Simulation summary

Crystal & Symmetry & Method & Result \\
\hline
In$_{4}$HgSb$_{4}$Se & R3m & PET-OMat-S (machine-learned potential) & shear modulus (Hill average) 16.01 GPa; Young's modulus (Hill average) 42.32 GPa; elastic constant C11 65.20 GPa; elastic constant C12 28.77 GPa; elastic constant C13 23.87 GPa; elastic constant C33 71.54 GPa \\
Pt$_{14}$VNb & P$\bar{1}$ & SevenNet-0 (machine-learned potential) & shear modulus (Hill average) 47.27 GPa; Young's modulus (Hill average) 132.7 GPa; Poisson's ratio (Hill average) 0.404; longitudinal speed of sound in a polycrystal 3.931 km/s; transverse speed of sound in a polycrystal 1.576 km/s; elastic Debye temperature 212.3 K \\
CoPtFe$_{3}$Mn & Pmm2 & PET-OMat-S (machine-learned potential) & shear modulus (Hill average) 85.46 GPa; Young's modulus (Hill average) 119.0 GPa; Poisson's ratio (Hill average) -0.304; longitudinal speed of sound in a polycrystal 3.505 km/s; transverse speed of sound in a polycrystal 2.752 km/s; elastic Debye temperature 384.5 K \\
SnCaCl$_{6}$ & R$\bar{3}$ & DFT-PBEsol & shear modulus (Hill average) 12.18 GPa; Young's modulus (Hill average) 30.52 GPa; elastic constant C11 33.50 GPa; elastic constant C12 7.94 GPa; elastic constant C13 16.22 GPa \\
GaPt$_{2}$Cr & P4/mmm & PET-OMat-S (machine-learned potential) & shear modulus (Hill average) 72.33 GPa; Young's modulus (Hill average) 189.4 GPa; Poisson's ratio (Hill average) 0.309; longitudinal speed of sound in a polycrystal 4.298 km/s; transverse speed of sound in a polycrystal 2.258 km/s; elastic Debye temperature 305.0 K \\
Al$_{3}$Sr$_{3}$Si$_{2}$SbO$_{14}$ & P321 & DFT-PBEsol & shear modulus (Hill average) 50.35 GPa; Young's modulus (Hill average) 130.9 GPa; elastic constant C11 157.8 GPa; elastic constant C12 74.52 GPa; elastic constant C13 79.45 GPa \\
GaCo$_{7}$ & I4/mmm & MACE-MPA-0 (machine-learned potential) & shear modulus (Hill average) 82.04 GPa; Young's modulus (Hill average) 213.9 GPa; elastic constant C11 246.5 GPa; elastic constant C12 144.4 GPa; elastic constant C13 153.0 GPa; elastic constant C33 240.9 GPa \\
ZnCd5S2Te4 & P3m1 & DFT-PBEsol & shear modulus (Hill average) 15.22 GPa; Young's modulus (Hill average) 41.23 GPa; elastic constant C11 67.44 GPa; elastic constant C12 37.53 GPa; elastic constant C13 33.32 GPa \\
Y2V2CSi2 & C2/m & PET-OMat-S (machine-learned potential) & shear modulus (Hill average) 71.18 GPa; Young's modulus (Hill average) 178.5 GPa; Poisson's ratio (Hill average) 0.254; longitudinal speed of sound in a polycrystal 6.645 km/s; transverse speed of sound in a polycrystal 3.815 km/s; elastic Debye temperature 491.9 K \\
Ag$_{2}$GeSSe$_{2}$ & Cmc2$_{1}$ & PET-OMAD-S (machine-learned potential) & shear modulus (Hill average) 14.60 GPa; Young's modulus (Hill average) 39.95 GPa; Poisson's ratio (Hill average) 0.368; longitudinal speed of sound in a polycrystal 3.525 km/s; transverse speed of sound in a polycrystal 1.611 km/s; elastic Debye temperature 188.7 K \\
Al$_{3}$B$_{3}$Sb$_{4}$As$_{2}$ & P3m1 & PET-OMAD-S (machine-learned potential) & shear modulus (Hill average) 32.55 GPa; Young's modulus (Hill average) 84.90 GPa; elastic constant C11 112.2 GPa; elastic constant C12 45.29 GPa; elastic constant C13 43.70 GPa; elastic constant C33 169.5 GPa \\
Zn$_{3}$Cd$_{3}$S$_{2}$Te$_{4}$ & P3m1 & Stillinger-Weber (force field) & shear modulus (Hill average) 24.00 GPa; Young's modulus (Hill average) 62.83 GPa; elastic constant C11 85.07 GPa; elastic constant C12 39.90 GPa; elastic constant C13 36.88 GPa; elastic constant C33 96.87 GPa \\